DFT results

* tetragonal Ga2O2Se (space group I4/mmm, #139): MACE-MPA-0 (machine-learned potential) (remark: doubtful: the cell is unstable against strain in DFT) elastic modulus C11 185.4 GPa, elastic modulus C12 143.5 GPa, elastic modulus C13 -3.67 GPa, elastic modulus C33 96.24 GPa, elastic modulus C44 -40.61 GPa
* cubic ReZn (space group Pm-3m, #221), in the MnZn lattice: MACE-MPA-0 (machine-learned potential) elastic modulus C11 198.8 GPa, elastic modulus C12 269.2 GPa, elastic modulus C44 128.6 GPa
* BaMg4 (space group I4/mmm): PET-OMat-S (machine-learned potential) elastic modulus C11 21.40 GPa, elastic modulus C12 26.57 GPa, elastic modulus C13 17.36 GPa, elastic modulus C33 41.17 GPa, elastic modulus C44 16.24 GPa
* rhombohedral SiNbCN (space group R3m, #160): PET-OMat-S (machine-learned potential) elastic modulus C11 265.8 GPa, elastic modulus C12 349.3 GPa, elastic modulus C13 129.6 GPa, elastic modulus C33 564.1 GPa, elastic modulus C44 39.61 GPa